| Crystal | Symmetry | System | Theory | Remark | Result | lab value |
|---|---|---|---|---|---|---|
| GaMgNd | P-62m | - | r2SCAN | 4f moments left out | magnetic moment per atom 0.00 μB per atom | - |
| Zr6ON | R32 | - | r2SCAN | - | surface energy of the most stable facet and termination 1.64 J/m^2; electron work function for the energetically most favorable surface orientation and termination 3.74 eV | - |
| Sc2AsS | R-3m | H interstitial | r2SCAN | - | single-atom hydrogen binding energy in the host -0.82 eV; relaxation volume of one H interstitial 4.0 Å^3; net cell magnetic moment change ΔM for one added H atom 0.00 Bohr magnetons | - |
| Al4CoSc2Ge2 | I4/mmm | - | r2SCAN | - | elastic shear modulus 70 GPa; tensile modulus 172 GPa | - |
| HgPd5P | P4/mmm | (112) slab | r2SCAN | - | E_vac − EF 4.84 eV | - |
| YbB12 | Fm-3m | (331) slab | r2SCAN+rVV10 | - | E_vac − EF 4.12 eV | YbB12 (phase not stated): work function = 4.2 eV (compact sample, effective value at 1900 K, thermionic emission) |
| ZnCdS2 | P-4m2 | - | HSE06 | - | theoretical minimum direct energy gap 2.54 eV; theoretical band gap with SOC 2.52 eV | - |
| Cu13Ge2 | P-1 | - | r2SCAN | - | theoretical band-gap energy 0.00 eV | - |